Computed values

We ran r2SCAN meta-GGA on Nb2I2Br5Cl (P1) and found that its density is 4.41 g/cm³, its energy above competing phases is 23 meV/atom and its cohesive energy is 3.33 eV/atom. We ran r2SCAN meta-GGA on Ir3Ca5Ba2N8 (P4mm) and found that its density is 6.07 g/cm³, its cohesive energy is 4.77 eV/atom and its states at Fermi level is 0.43 per eV per atom. We ran r2SCAN meta-GGA on Mn2RhAl (I4/mmm) and found that its density is 7.10 g/cm³, its cohesive energy is 4.34 eV/atom and its states at Fermi level is 0.532 per eV per atom. We ran r2SCAN meta-GGA on Pd2SrKGe2 (P21) and found that its density is 5.37 g/cm³, its energy above competing phases is 72 meV/atom and its states at Fermi level is 0.56 per eV per atom. When Co4Lu3B14 (Cmmm) is calculated with r2SCAN meta-GGA, the density is 8.26 g/cm³, the energy above competing phases is 52 meV/atom, the cohesive energy is 6.16 eV/atom and the states at Fermi level is 0.27 per eV per atom. When SbICl2 (P21/m) is calculated with r2SCAN+rVV10, the density is 4.09 g/cm³, the energy above competing phases is 24 meV/atom and the cohesive energy is 2.55 eV/atom. When scheelite-type BiLiF4 is calculated with r2SCAN meta-GGA, the density is 6.22 g/cm³, the energy above competing phases is -1 meV/atom and the cohesive energy is 4.03 eV/atom. We ran r2SCAN meta-GGA on L21 MnNi2Si and found that its density is 7.33 g/cm³, its cohesive energy is 4.74 eV/atom and its states at Fermi level is 0.50 per eV per atom. When HgS (cinnabar (α, hexagonal), P3121) is measured, the density is 8.18 g/cm³. When HgS (phase not stated) is measured, the cohesive energy is 398.3 kJ/mol (298 K). When HgS (Pnma) is calculated with r2SCAN+rVV10, the density is 7.93 g/cm³ and the cohesive energy is 2.13 eV/atom. When CuLi (P4/nmm) is calculated with r2SCAN meta-GGA, the density is 4.49 g/cm³, the energy above competing phases is 24 meV/atom, the cohesive energy is 2.71 eV/atom and the states at Fermi level is 0.27 per eV per atom. When Fe4ZnCuO8 (Cm) is calculated with r2SCAN+U, the density is 5.35 g/cm³ and the energy above competing phases is 28 meV/atom. When Fe4NiLiO8 (R3m) is calculated with r2SCAN+U, the density is 4.84 g/cm³ and the energy above competing phases is 65 meV/atom.